| compound | symmetry | system | functional | surface energy per unit area [J m-2] |
|---|---|---|---|---|
| ScCoRhGa | No. 216 | (111)-oriented surface | r2SCAN | 1.84 |